Q: What does r²SCAN ΔSCF on r²SCAN+rVV10 geometries give for an N atom (in C6H17HfN2O; bonded to 2 C and Hf; one of 2 alike) of the adsorbed product of the step O-Hf(NEtMe)3* + H2O → O-Hf(NEtMe)2(OH)* + HNEtMe (earlier: Hf(NEtMe)4 binds at O-H and loses NEtMe as HNEtMe) on α-cristobalite SiO$_{2}$(101) slab with single (Q3) silanols at a coverage of 4.9 nm⁻² (θ = 0.61 nm⁻²) (remark: its lab check passed, but had no case like this; the product may have lower forms)?
A: The N 1s core-electron binding energy (CEBE) from the adsorbate-free substrate's vacuum level on a scale anchored to one measured line is 402.72 eV.

Task: estimate the PBEsol ΔSCF on r²SCAN+rVV10 geometries result for an N atom (in C10H24MoN3; bonded to C and Mo; one of 2 alike) of the adsorbed product of the step N-H* + Mo(NtBu)2(NMe2)2 → N-Mo(NtBu)2(NMe2)* + HNMe2 on β-Si$_{3}$N$_{4}$(0001) (6.0 NH$_{2}$/nm², 6.0 NH/nm²) (θ = 0.67 nm⁻²) (remark: its lab check passed, but had no case like this; the product may have lower forms).
Answer: N 1s core-electron binding energy (CEBE) from the adsorbate-free substrate's vacuum level on a scale anchored to one measured line 401.47 eV and XPS chemical shift of N 1s from the substrate component 0.92 eV